formula, symmetry, case, functional, remark, result
the aqueous cleavage of the Al-N bond of Al(NH2)2(NH3)-NHAl(NH2)2(NH3) (a cluster model of AlN) by HF with H3O⁺, -, "3 further explicit waters, etchant at 1 mol/L, its parts already together, a path on which the metal first binds the new group", ωB97M-V/SMD//B3LYP-D4, "this method missed its lab check; includes the metal's uptake of water; the metal may hold too few waters; forms with a further bridge, which can be much lower, were left out", "reactant-complex free energy at 25 °C, referenced to the free reactants -425.7 kJ/mol; first transition-state free energy referenced to the reactants at infinite separation (aluminum–fluorine bond formation, 25 °C) -385.1 kJ/mol; Gibbs free energy of the intermediate (bond intact, new non-water ligand on the metal) relative to the separated reactants at 25 °C -457.9 kJ/mol; G_rel(TS2) at 25 °C (Al–N bond rupture, isolated reactants = 0) -384.9 kJ/mol; free energy of the product complex with respect to the isolated reactants at 25 °C -487.8 kJ/mol"
HI* + O* → OH* + I* step on the Al-terminated (100) facet of NiAl, -, -, rev-vdW-DF2, "this method missed its lab check; probably too high; no saddle, as the path falls straight to the products; the top lies below the separated reactants or products", energy of the highest point on the proposed path relative to the reactants adsorbed separately -0.18 eV
Si(CH3)3 + CH3Cl abstraction channel of the gas-phase SiCl(CH3)3 + CH3 reaction, -, -, ωB97M-V//ωB97X-D3(BJ), this method missed its lab check on activation energies, 298 K activation enthalpy for the doublet channel measured from the separated-reactant asymptote 167.4 kJ/mol
OsAl, Pm-3m, interstitial helium diffusion, DFT (r2SCAN), not checked against measurements, migration energy for three-dimensional diffusion excluding zero-point energy 0.67 eV; 3D migration energy barrier Em with zero-point correction 0.67 eV
scandium trialuminide, Pm-3m, "substitutional Ga solute on the Al site at a coherent (111) twin boundary, mirror twin", r2SCAN (VASP), not checked against measurements, segregation energy at the site closest to the fault plane (negative = bound) -0.039 eV
α-cristobalite SiO2(101) slab with single (Q3) silanols at a coverage of 4.9 nm⁻², -, "C atom (in C2H5OSb; bonded to 2 H, O and C) of the adsorbed product of the step O-Sb(OEt)2* + H → O-Sb(OEt)* + EtOH (earlier: Sb(OEt)3 binds at O-H and loses OEt as EtOH), areal coverage of 0.61 per square nanometer", PBEsol ΔSCF on r2SCAN+rVV10 geometries, "its lab check passed, but had no case like this; the product may have lower forms; less sure, as electrons probably drifted into a level that the hole pulls down", "C 1s BE (vs. E_vac of the adsorbate-free surface, one-point calibration to experiment) 291.61 eV"
CoSi, P213, "free-standing 0.76 nm thick (111) film, 12 atomic layers, unlike faces with the top one Co-terminated and cut 0.71 Å above the next Si layer, with 3 O atoms/nm² adsorbed in an ordered layer on the top face, 300 K, current along [10-1]", RPBE on rescaled r2SCAN geometries, not checked against measurements; functionals differ widely on its moments, ballistic conductance per unit width at E − EF = -0.2 eV 1.67 G₀/nm; ballistic conductance per unit width at E − EF = -0.1 eV 2.10 G₀/nm; ballistic conductance per unit width at E − EF = +0.1 eV 2.61 G₀/nm; ballistic conductance per unit width at E − EF = +0.2 eV 2.58 G₀/nm
beta-trisilicon tetranitride, -, "aluminum at the silicon position paired with silicon on the nitrogen site (AlSi–SiN), 3-fold Si-coordinated N site, mean distance 1.73 Å, total magnetic moment 1 μB for q = +1 and 0 μB for q = 0", HISS, one charge is never the lowest (negative U); the pair isn't bound at some charges; such values missed their lab check, "vertical luminescence energy for conduction-band electron capture, initial defect charge +1 3.29 eV; vertical defect-to-conduction-band transition energy, initial charge 0 5.38 eV; vertical photoluminescence energy for hole capture at charge 0 1.24 eV; vertical optical ionization energy, hole to the valence band, initial charge state +1 3.33 eV"